{"formula": "fluorinated monoclinic ZrO2(-111), with 18.0 F per nm²", "case": "top Zr atom (originally bonded to 6 F; already out on the surface, 6.4 Å from its lattice site) carrying 1 CO, in a rebuilt form of the surface, 1.33 nm² cell", "xc": "r2SCAN+rVV10", "remark": "a state may be metastable; the surface has many rebuilt forms, and lower ones may exist; the surface is metastable, as it has a lower form", "Bader charge of the Zr atom [e]": 2.82, "total Bader charge of the ligands [e]": 0.07, "outward displacement of the Zr atom [Å]": -0.20, "length of the Zr atom's shortest bond to the surface [Å]": 2.02, "number of the Zr atom's remaining bonds to the surface": 3}
{"formula": "surface reaction CHC(C)N_ads → CHCC_ads + N_ads on CoSi2(110), Co/Si termination", "xc": "harmonic transition-state theory on RPBE//rev-vdW-DF2", "log10 of the forward rate constant in s⁻¹ (200 °C)": -0.5, "log10 of the forward rate constant in s⁻¹ (300 °C)": 2.0, "log10 of the forward rate constant in s⁻¹ (400 °C)": 3.7, "log10 of the backward rate constant in s⁻¹ (300 °C, per site at unit coverages)": 7.8}
{"formula": "GaEt3 adsorbed on aminated monoclinic HfO2(001), with 3.8 bridging NH2 and 3.8 bridging OH per nm²", "case": "coverage 0.95 per nm², intact", "xc": "r2SCAN+rVV10", "remark": "the surface is metastable, as it has a lower form", "deformation energy of the surface [eV]": 0.16, "deformation energy of the adsorbate [eV]": 0.51, "interaction energy of the deformed adsorbate and surface [eV]": -1.93, "nonlocal dispersion term of the adsorption energy [eV]": -0.67}
{"formula": "Al7 N8 Sc1", "sg": "Cm", "case": "Br_{N}, an ordered alloy, on the 2a site with 4 Al neighbours at a mean 1.94 Å", "xc": "DD-RSH-CAM", "remark": "a further charge may be stable", "highest stable charge [e]": 2}
{"formula": "clean Si(001)-2×1", "case": "band of the wag of GeH2 bonded to two Ge (one mode per cell) at the reacting site after the step Ge2H6(g) → Ge2H5* + H* (at the two atoms of one dimer (bare Si and bare Ge)), 2.4 nm² cell", "xc": "r2SCAN+rVV10", "remark": "the product may have lower forms", "harmonic wavenumber [cm-1]": 576, "harmonic wavenumber with D in place of H [cm-1]": 416}
{"formula": "polar o-HfO2 with 6.25% of the cations replaced by Er and 1.56% of the O sites left vacant as compensation", "case": "(001) film at 0% biaxial strain, one quasi-random Hf30Er2O63 cell, lowest unconstrained path found for polarization reversal in 32 formula units", "xc": "PBEsol", "remark": "not checked against measurements; the path passes a structure below both polar states", "switching barrier [meV per formula unit]": 31.0}
{"formula": "4H polytype of SiC (P6₃mc) with cadmium substituted for 2.78% of its silicon atoms (1.3×10²¹ dopants per cm³)", "case": "periodic array of neutral dopants, site beside 4 C (hexagonal), at the undoped r2SCAN lattice, site symmetry 3m, no spin-orbit coupling", "xc": "TASK on r2SCAN geometries", "remark": "not checked against measurements; another form is close in energy, and other methods may prefer it", "shift of the conduction band edge on doping (aligned at the host's cores) [eV]": 0.142, "spectral weight kept by the conduction band edge [%]": 94, "share of the conduction band edge on Cd [%]": 1.5, "spin splitting of the conduction band edge (minority minus majority) [eV]": 0.025}
{"formula": "4H-SiC", "case": "(B_{C}–P_{C}) defect complex, 4H polytype, charge +1, spin 1/2, on the quasi-cubic site of C and the quasi-cubic site of C, about C1 symmetry, nucleus: P with 4 Si at 2.15 to 2.17 Å, part of the defect, 3.02 Å from the atom with the most spin", "xc": "r2SCAN on HSE06 geometries", "remark": "the isotropic part lacks core polarization", "isotropic ³¹P hyperfine coupling a [MHz]": 86.6, "axial ³¹P hyperfine coupling b (A∥ = a + 2b) [MHz]": 37.1}